Simulation summary

HISS gives an O vacancy near the interface of SiO2 on the polar faces of Al0.25Ga0.75N (1.1 Å into the amorphous SiO2 from interface 2, the N face, (000-1), of Al0.25Ga0.75N against SiO2, total charge 0, reaction: Si-Si + H2O → Si-OH + H-Si) (remark: one path at one site in one model; the bonds that change differ from those named; an end point may not be fully relaxed; the path dips below its end; not checked against measurements) an energy of the final state relative to the neutral site alone and H2O in the gas of -0.09 eV.
r2SCAN+rVV10 gives an O vacancy near the interface of orthorhombic HfO2(100) on amorphous SiO2 (5.0 Å into the amorphous SiO2 from interface 1, total charge 0, reaction: Si-Si + H2O → Si-OH + H-Si) (remark: one path at one site in one model; may include a change elsewhere in the stack; the products have a lower arrangement; not checked against measurements) an energy of the final state relative to the neutral site alone and H2O in the gas of -1.83 eV.
HSE06 gives near-interfacial V_O in an amorphous Al2O3/SiO2 bilayer, both layers amorphous (6.1 Å into the amorphous SiO2 from interface 1, total charge 0, reaction: among the atoms of Si-Si + H2O, a step that breaks O-H and forms Si-H) (remark: one path at one site in one model; may include a change elsewhere in the stack; not checked against measurements) an energy of the final state relative to the neutral site alone and H2O in the gas of -3.78 eV.